Simulation summary

Calculations on HCHO* → CH₂* + O* on EtCp-precovered Ru(0001) (1.9 EtCp/nm²) (1.59 nm² cell) with r2SCAN+rVV10//rev-vdW-DF2 (remark: the same calculation in rev-vdW-DF2 missed its lab check on clean surfaces' barriers; any barrier to entering the layer is left out) yield an energy of the transition state relative to the gas-phase reactant of -0.56 eV.
Calculations on the reaction SiH3N(CH3)2* → SiH2N(CH3)2* + H* on Ni-terminated δ-Ni2Si(100) (axes b < a < c) precovered with 1.3 iPr-amd per nm² (1.57 nm² cell, iPr-amd: N,N'-diisopropylacetamidinate) with RPBE//rev-vdW-DF2 (remark: the layer rearranges into a higher form than its reference, and a lower one may exist) yield an energy of the transition state relative to the gas-phase reactant of -0.10 eV.
With rev-vdW-DF2, we obtain for *MoCl₄ → *MoCl₃ + *Cl on C₂H₅*-precovered Mo(110), 3.6 C₂H₅* nm⁻² (1.12 nm² cell) (remark: this method missed its lab check on clean surfaces' barriers; further bonds break past the saddle) an energy of the transition state relative to the gas-phase reactant of -4.50 eV and an energy of the transition state less that on the clean surface, both relative to the gas of 1.07 eV.
With optB88-vdW//rev-vdW-DF2, we obtain for the reaction Ti(N(CH3)2)2Cl2* → Ti(N(CH3)2)Cl2* + N(CH3)2* on Si-terminated C54-TiSi2(111) precovered with 17.6 Si per nm² (1.36 nm² cell) (remark: the same calculation in rev-vdW-DF2 missed its lab check on clean surfaces' barriers; the layer has a lower arrangement that the search missed; the saddle has no imaginary mode on a rigid slab; counts from the reactant's rearranged layer; the search may have missed a lower arrangement of the layer; DFT didn't follow the whole path) an energy of the transition state relative to the gas-phase reactant of -0.90 eV.
Calculations on SiI₃N(C(CH₃)(NCH₃))(CH₃)* → Me-amd* + SiI₃* on Si-terminated IrSi(011) (b < a < c) (Me-amd: N,N'-dimethylacetamidinate) with optB88-vdW//rev-vdW-DF2 (remark: the same calculation in rev-vdW-DF2 missed its lab check; the path may rise further; a lower path, on which other bonds change too, may exist; only an estimate, as no saddle converged; further bonds break past the saddle) yield an energy of the transition state relative to the gas-phase reactant of -1.02 eV.
With RPBE//rev-vdW-DF2, we obtain for BH₃(a) → BH₂(a) + H(a) on the Rh(111) surface with a preadsorbed chlorine density of 4.0 atoms/nm² (1.01 nm² cell) (remark: any barrier to entering the layer is left out) an energy of the transition state relative to the gas-phase reactant of -1.55 eV.
With RPBE//rev-vdW-DF2, we obtain for the elementary step SiF₃N(CH₃)₂* + * → SiF₂N(CH₃)₂* + F* on NiSi₂(111) with Si termination (remark: DFT didn't follow the whole path) an energy of the transition state relative to the gas-phase reactant of 1.25 eV.
With RPBE//rev-vdW-DF2, we obtain for SiBr₃I(ads) → SiBr₃(ads) + I(ads) on hexagonal MoSi₂(101̄1) (Si termination) (remark: the surface itself rearranges) an energy of the transition state relative to the gas-phase reactant of 0.76 eV.
With rev-vdW-DF2, we obtain for the surface reaction AlH₂I* → AlHI* + H* on the Al-terminated γ-TiAl(110) surface (remark: this method missed its lab check) an energy of the transition state relative to the gas-phase reactant of -2.12 eV.
Calculations on the reaction Al(iPr-amd)Cl2* → Al(iPr-amd)Cl* + Cl* on Al/Co-terminated CoAl(110) (iPr-amd: N,N'-diisopropylacetamidinate) with r2SCAN+rVV10//rev-vdW-DF2 (remark: the same calculation in rev-vdW-DF2 missed its lab check; the slab's lower magnetic state isn't used) yield an energy of the transition state relative to the gas-phase reactant of -1.69 eV.
With optB88-vdW//rev-vdW-DF2, we obtain for the elementary step Si₂H₆* + * → SiH₃SiH₂* + H* on Mo₃Si(110) with Si termination (remark: the same calculation in rev-vdW-DF2 missed its lab check; the barrier may be too low, as DFT didn't follow the whole path) an energy of the transition state relative to the gas-phase reactant of -1.25 eV.
With RPBE//rev-vdW-DF2, we obtain for the elementary step SiBrI₃* + * → SiI₃* + Br* on NbSi₂(101̄2) with Si termination (remark: the path may rise further; it probably has a faster way to split; only an estimate, as no saddle converged; further bonds break past the saddle) an energy of the transition state relative to the gas-phase reactant of 0.41 eV.
Calculations on the surface reaction SiH₂Cl₂_ads → SiHCl₂_ads + H_ads on Ti₅Si₃(0001), Si/Ti termination with RPBE//rev-vdW-DF2 (remark: the saddle has no imaginary mode on a rigid slab; its magnetic state may differ from rev-vdW-DF2's; the program warned about an electronic state; it probably has a faster way to split) yield an energy of the transition state relative to the gas-phase reactant of -1.24 eV.
Calculations on surface decomposition of CH₃NCH₂* to CH₂NCH₂* + H* on the Si termination of tetragonal-phase WSi₂(112) with optB88-vdW//rev-vdW-DF2 (remark: the same calculation in rev-vdW-DF2 missed its lab check) yield an energy of the transition state relative to the gas-phase reactant of -1.03 eV.
Calculations on Br loss from TaBr₅* to give TaBr₄* and Br* on the N-terminated (101̄1) facet of epsilon-TaN with optB88-vdW//rev-vdW-DF2 (remark: the same calculation in rev-vdW-DF2 missed its lab check; it probably has a faster way to split; a reactant or product has no intact minimum) yield an energy of the transition state relative to the gas-phase reactant of -4.53 eV.
With RPBE//rev-vdW-DF2, we obtain for the reaction Al(iPr-amd)(CH3)2* → Al(iPr-amd)(CH3)* + CH3* on Al/Ni-terminated NiAl(110) (iPr-amd: N,N'-diisopropylacetamidinate) an energy of the transition state relative to the gas-phase reactant of 1.33 eV.
Calculations on the surface reaction HCN_ads → CN_ads + H_ads on HfN(100), Hf/N termination with r2SCAN+rVV10//rev-vdW-DF2 (remark: the same calculation in rev-vdW-DF2 missed its lab check) yield an energy of the transition state relative to the gas-phase reactant of -1.38 eV.
With r2SCAN+rVV10//rev-vdW-DF2, we obtain for NH₃* → NH₂* + H* on EtCp-precovered Ir(111) (1.2 EtCp/nm²) (1.61 nm² cell) (remark: the same calculation in rev-vdW-DF2 missed its lab check on clean surfaces' barriers; any barrier to entering the layer is left out) an energy of the transition state relative to the gas-phase reactant of 0.09 eV.
Calculations on the reaction Cu(hfac)2* → Cu(hfac)* + hfac* on Al-terminated θ-CuAl2(001) precovered with 1.1 hfac per nm² (1.83 nm² cell, hfac: hexafluoroacetylacetonate) with optB88-vdW//rev-vdW-DF2 (remark: the same calculation in rev-vdW-DF2 missed its lab check on clean surfaces' barriers; the layer rearranges into a higher form than its reference, and a lower one may exist; only an estimate, as no saddle converged) yield an energy of the transition state relative to the gas-phase reactant of -6.30 eV and an energy of the transition state less that on the clean surface, both relative to the gas of 0.00 eV.
With optB88-vdW//rev-vdW-DF2, we obtain for the PtSi(011) surface reaction SiI₃OC(CH₃)(CHC(CH₃)(O)) → SiI₂OC(CH₃)(CHC(CH₃)(O)) + I (all species adsorbed, Si termination, axes b < a < c) (remark: the same calculation in rev-vdW-DF2 missed its lab check; the barrier may be too low, as DFT didn't follow the whole path) an energy of the transition state relative to the gas-phase reactant of -2.83 eV.
With RPBE//rev-vdW-DF2, we obtain for SiCl₃CH₃* → CH₃* + SiCl₃* on W(110) (remark: the path may rise further; only an estimate, as no saddle converged; further bonds break past the saddle) an energy of the transition state relative to the gas-phase reactant of 0.53 eV.
With rev-vdW-DF2, we obtain for AlH(CH₃)F* → AlHF* + CH₃* on Al/Ir-terminated IrAl(110) (remark: this method missed its lab check) an energy of the transition state relative to the gas-phase reactant of -2.20 eV.
Calculations on SiI₃OC(CH₃)(CHC(CH₃)(O))(a) fragmentation to acac(a) + SiI₃(a) on (110)-oriented CsCl-type RuSi with Ru and Si in the terminating layer (acac: acetylacetonate) with RPBE//rev-vdW-DF2 (remark: it probably has a faster way to split; only an estimate, as no saddle converged) yield an energy of the transition state relative to the gas-phase reactant of 1.54 eV.
Calculations on the reaction Si2H6* → SiH3SiH2* + H* on Si-terminated ZrSi2(021) (axes c < a < b) with optB88-vdW//rev-vdW-DF2 (remark: the same calculation in rev-vdW-DF2 missed its lab check) yield an energy of the transition state relative to the gas-phase reactant of -0.36 eV.